Q: What does DFT-LDA give for a 5-layer stack of MoS2 in AbA CaC AbA BaB AcA stacking (atomic planes listed from the bottom, A/B/C for anions and a/b/c for cations) (remark: not checked against measurements; the LDA lacks long-range dispersion)?
A: The interlayer adhesion energy per interface is 12.65 meV/Å².

Q: What does PW6B95-D3(BJ)//ωB97X-D3(BJ) give for the gas-phase abstraction MoO2F2 + SiH3 → MoO2F + SiH3F (remark: the same calculation in ωB97M-V missed its lab check on transition metals' reaction enthalpies)?
A: The ΔH<sub>rxn</sub> at 298 K is -79.9 kJ/mol.

Task: estimate the RPBE//rev-vdW-DF2 result for the reaction CHCHCHCHC* + O* → CCHCHCHC* + OH* on the Ru(10-11) surface.
Answer: activation barrier from reactants adsorbed at infinite separation 1.34 eV

Q: What does HSE06 on r2SCAN geometries give for an O atom (bonded to 3 In and 1 Zn; 2.68 Å from the defect) at an O vacancy holding two H (charge +2; as one H on metal and a hydroxyl; the missing O was bonded to 1 In and 3 Zn; nearest metals Zn at 1.8 Å, In at 2.0 Å, Zn at 2.4 Å, Zn at 2.4 Å and In at 3.6 Å) in amorphous In-Ga-Zn oxide (In:Ga:Zn = 5:1:6) (remark: such values missed their lab check; a learned potential made the glass; includes a lasting rearrangement of the glass)?
A: The ¹⁷O NMR quadrupolar coupling parameter C_Q is -1.71 MHz.

Task: estimate the rev-vdW-DF2 result for CH3NCHC(CH2)O adsorbed on Ni-terminated δ-Ni2Si(100) (axes b < a < c) (remark: this method missed its lab check).
Answer: formation energy relative to CH<sub>4</sub>(g), H<sub>2</sub>O(g), NH<sub>3</sub>(g) and H<sub>2</sub>(g) 3.72 eV

Task: estimate the PBEsol + transition-state theory with r2SCAN vibrations result for cubic NiAl (nickel monoaluminide) [Pm-3m] (0.2 at.% Ni-rich) (remark: the same calculation in r2SCAN missed its lab check on diffusion in compounds; a lower path may exist).
Answer: E<sub>a</sub> of the net-transport (non-tracer) diffusivity of Al at 300 °C 2.91 eV, log10 of the mass-transport (non-tracer) diffusion coefficient of Al in cm²/s at 100 °C -41.2, log10 of the mass-transport (non-tracer) diffusion coefficient of Al in cm²/s at 300 °C -27.5 and log10 of the mass-transport (non-tracer) diffusion coefficient of Al in cm²/s at 400 °C -23.7

Q: What does LAK on r2SCAN geometries give for an O atom (bonded to 3 In and 1 Zn; to 4 In without the defect; 2.44 Å from the defect) at an O vacancy holding two H (charge 0; as two H on metals; the missing O was bonded to 4 In; nearest metals In at 2.1 Å, In at 2.1 Å, In at 2.3 Å, In at 2.5 Å and In at 3.5 Å) in amorphous In-Zn-O with In:Zn = 1:1 (remark: such values missed their lab check; a learned potential made the glass; includes a lasting rearrangement of the glass)?
A: The ¹⁷O NMR quadrupolar coupling parameter C_Q is 2.44 MHz.

Task: estimate the transition-state theory on HSE06-D3(BJ)//r2SCAN+rVV10 result for tricarbonyl(1,3-cyclohexadiene)ruthenium adsorbed on Cu native-oxide surrogate, Cu<sub>2</sub>O(100) with 5.6 bridging OH per square nanometer (10 Pa gas pressure, 1.43 nm² cell) (remark: not checked against measurements).
Answer: log10 of the equilibrium fractional coverage of the molecular (non-dissociated) precursor state at 250 °C, ignoring its reactions -6.2

Q: What does HSE06-D3//r2SCAN+rVV10 give for Hf(OiPr)4 adsorbed on hydroxylated monoclinic HfO2(-111), with 2.3 terminal OH and 2.3 bridging OH per nm² (0.57 intact molecules per nm²) (remark: not checked against measurements; counts from the monomer, though the vapour can be largely dimers)?
A: The ΔE<sub>ads</sub> (negative means binding) is -4.29 eV.

Q: What does r2SCAN+rVV10 give for a van der Waals stack of 4 WS<sub>2</sub> monolayers arranged as AbA/BcB/AbA/BcB (atomic planes listed from the bottom, A/B/C for anions and a/b/c for cations) (remark: not checked against measurements)?
A: The interlayer adhesion energy per interface is 22.20 meV/Å².

Task: estimate the r2SCAN-D4/SMD//B3LYP-D4 with 12 explicit outer waters result for the binding of SO<sub>4</sub>²⁻ to [Bi(H<sub>2</sub>O)<sub>8</sub>]³⁺ in water to give [Bi(SO<sub>4</sub>)(H<sub>2</sub>O)<sub>6</sub>]⁺ and 2 H<sub>2</sub>O (ligand, in any protonation state: sulfate) (remark: the same calculation in ωB97M-V/SMD missed its lab check; the method's mean absolute error on like measurements is 1.9 log units).
Answer: decadic logarithm of the complexation constant at 25 °C 6.1

Task: estimate the r2SCAN+rVV10 result for the reaction MoO2Br2 → MoO2Br* + Br* at a full inhibitor layer of bis(dimethylamino)dimethylsilane (bound by SiMe2(NMe2)2 → SiC6H17N2* + ½ H2; 2.0 per nm²) on bare molybdenum(110) (1.54 nm² surface unit cell) (remark: not checked against measurements; the inhibitors move aside, over an unknown barrier).
Answer: energy change of reaction from isolated reactants to adsorbed products -4.88 eV

Task: estimate the rev-vdW-DF2 result for the H-transfer step from adsorbed SiH<sub>3</sub>I to the Cu(111) surface, SiH<sub>3</sub>I* → SiH<sub>2</sub>I* + H* (remark: this method missed its lab check).
Answer: transition-state energy relative to the adsorbed reactant 0.02 eV and apparent activation energy relative to the gas-phase reactant -0.63 eV

Task: estimate the LAK on r2SCAN geometries result for an O atom (bonded to 1 In, 1 Ga and 2 Zn at 1.82 to 2.27 Å) in amorphous In-Ga-Zn oxide (In:Ga:Zn = 1:1:2) (defect-free, quenched sample 4) (remark: such values missed their lab check; a learned potential made the glass).
Answer: ¹⁷O NMR quadrupolar coupling parameter C_Q 3.05 MHz

Q: What does ωB97M-V//r2SCAN+rVV10 give for SiPh(OMe)3 adsorbed on hydroxylated α-Al2O3(0001), with 15.3 bridging OH per nm² (0.73 intact molecules per nm²) (remark: not checked against measurements)?
A: The ΔE<sub>ads</sub> (negative means binding) is -1.23 eV.

Task: estimate the r²SCAN result for an O atom (of a hydroxyl; neighbours In at 2.13 Å (which has 6 O), In at 2.17 Å (6 O); H at 0.980 Å; 0.98 Å from the defect) at interstitial H (charge +1; as a hydroxyl; nearest metals Ga at 2.4 Å, In at 2.5 Å, Ga at 2.6 Å, In at 2.7 Å and Ga at 2.8 Å) in amorphous In-Ga-O with In:Ga = 1:2 (remark: such values missed their lab check; a learned potential made the glass; the sign means little, as η is near 1).
Answer: ¹⁷O NMR quadrupolar coupling parameter C_Q 6.25 MHz and asymmetry η<sub>Q</sub> of the quadrupole coupling tensor 0.79

Task: estimate the r²SCAN result for a Ga dangling bond (backed by three N) with added OH near the interface of Al2O3 on Al0.25Ga0.75N(0001) (interface 1 (Al<sub>2</sub>O<sub>3</sub> on Ga-polar Al<sub>0.25</sub>Ga<sub>0.75</sub>N(0001)), 0.8 Å into the Al<sub>0.25</sub>Ga<sub>0.75</sub>N) (remark: one site in one model; shallow levels aren't counted; a lower structure may be missing; the passivant also bonds to other atoms).
Answer: sole stable charge state within the Al<sub>0.25</sub>Ga<sub>0.75</sub>N band gap 0.00 e

Task: estimate the r2SCAN ΔSCF on r2SCAN+rVV10 geometries result for a C atom (in CH3; bonded to 3 H, and to Si of the surface) of reacted AlMeCl2 (split into AlCl2 (on Ni and Si) and CH3 (on Si)) on bare NiSi(010), in the setting Pnma, whose b is the shortest axis (coverage 0.89 per nm²) (remark: not checked against measurements; the thin slab distorts; the surface is metastable, as it has a lower form; other products may be lower).
Answer: core-level C 1s binding-energy shift (relative to C bonded to 3 H and Al in gaseous AlMeCl2, after adding the adsorbate-free surface's work function) -2.45 eV, initial-state part of the C 1s shift (relative to C bonded to 3 H and Al in gaseous AlMeCl2, after adding the adsorbate-free surface's work function) 0.06 eV and final-state (screening) part of the C 1s shift (relative to C bonded to 3 H and Al in gaseous AlMeCl2, after adding the adsorbate-free surface's work function) -2.51 eV

Task: estimate the LAK on r2SCAN geometries result for an O atom (bonded to 3 Ga; 2.90 Å from the defect) at an O vacancy holding two H (charge +2; as one H on metal and a hydroxyl; the missing O was bonded to 3 Ga; nearest metals Ga at 1.8 Å, Ga at 1.8 Å, Ga at 2.6 Å, Ga at 3.1 Å and Ga at 3.5 Å) in amorphous Ga<sub>2</sub>O<sub>3</sub> (a-Ga<sub>2</sub>O<sub>3</sub>) (remark: such values missed their lab check; a learned potential made the glass).
Answer: ¹⁷O NMR quadrupolar coupling parameter C_Q 5.71 MHz

Task: estimate the r²SCAN result for a Ga atom (bonded to 4 O; 3.47 Å from the defect) at an O vacancy (charge 0; the missing O was bonded to 1 In, 1 Ga and 1 Zn; nearest metals Ga at 1.5 Å, Zn at 1.7 Å, In at 2.3 Å, Zn at 3.0 Å and Zn at 3.2 Å) in low-density a-InGaZnO<sub>4</sub> (ρ = 5.24 g/cm³) (remark: not checked against measurements; a learned potential made the glass; the structure isn't a minimum in HSE06; with the core hole its sign may differ).
Answer: initial-state Ga 1s binding energy relative to the average for gallium in the defect-free film -0.27 eV and Ga 1s binding energy shift without final-state effects, relative to the same atom in the absence of the defect 0.02 eV

Task: estimate the DD-PBE0 result for the N_O defect in a-In-Ga-Zn-O with a cation ratio of In:Ga:Zn = 2:1:1 (O site originally coordinated by Zn (1.94 Å) and three In (2.12, 2.14 and 2.19 Å)) (remark: a learned potential made the glass; not checked against measurements, and a related check on crystals missed; one site in one model).
Answer: V_O filling energy per ½N<sub>2</sub> (charge 0 vacant, -1 occupied, ε<sub>F</sub> at the CBM, negative if energy is released) -0.10 eV and V_O filling energy per ½N<sub>2</sub> (charge +2 vacant, -1 occupied, ε<sub>F</sub> at the CBM, negative if energy is released) -1.10 eV

Task: estimate the ωB97M-V/SMD//B3LYP-D4 result for the transition state in the aqueous oxidation of the Ge-H bond of Ge(SiH3)3-H (a cluster model of SiGe) by peracetic acid (3 further explicit waters, etchant at 1 mol/L, one-step oxidation; at this point: Ge-O forms, H-O forms, Ge-H breaks and O-O breaks) (remark: probably too high, as this functional overestimates saddles with a long O-O bond).
Answer: Ge-H WBO (bond to leaving group) 0.68, q<sub>IAO</sub>(central Ge) -0.09 e, IAO partial charge of the leaving hydrogen atom 0.04 e and Wiberg bond order of the Ge–O bond being formed 0.11

Q: What does RPBE//r2SCAN+rVV10 give for the etch step *Co + *Cl → CoCl(g) (the Co is an adatom, and takes Cl from the terrace) on Co(0001) whose terrace holds 1.2 Cl atoms per nm² (surface unit cell of 0.84 nm²) (remark: not checked against measurements; the open-shell product is less sure)?
A: The largest cumulative energy rise from any state to a later one on the reaction and desorption pathway is 2.81 eV.

Q: What does TASK on r2SCAN geometries give for SiGe (F-43m) with Sn on 3.7% of the Si sites (8.7×10²⁰ cm⁻³) (ordered alloy, periodic array of neutral dopants, at the undoped r2SCAN lattice, no spin-orbit coupling) (remark: not checked against measurements)?
A: The dopant scattering strength for electrons 0.12 eV from the band edge at scattering vector 1.07 Å⁻¹, as rms matrix element times cell volume is 13 eV Å³.